At the RPA+rSE@PBEsol//r2SCAN+rVV10 level, RuCp2 adsorbed on α-cristobalite SiO2(101) with 4.9 Si-CH3 per nm² (undissociated, 0.61 molecules/nm²) (remark: not checked against measurements) shows a binding energy to the surface (negative if bound) of -0.52 eV.

At the optB88-vdW//rev-vdW-DF2 level, H₂ adsorbed on C49 TiSi₂(021) with Si termination (a < c < b setting) (remark: the same calculation in rev-vdW-DF2 missed its lab check) shows a ΔE_ads (negative for stable adsorption) of -0.06 eV.

At the ωB97M-V//r2SCAN+rVV10 level, Si₂Cl₆ adsorbed at the fluorinated (1̄11) face of monoclinic ZrO₂, 18.0 F per square nanometre (undissociated, 0.75 molecules/nm²) (remark: not checked against measurements; the surface is metastable, as it has a lower form) shows a binding energy to the surface (negative if bound) of -0.59 eV.

At the CCSD(T)-corrected RPA+rSE//r2SCAN+rVV10 level, BCl3 adsorbed on Si(100)-(2×1), with one Cl on each dimer atom (coverage 0.85 per nm², intact) (remark: not checked against measurements) shows a binding energy to the surface (negative if bound) of -0.25 eV.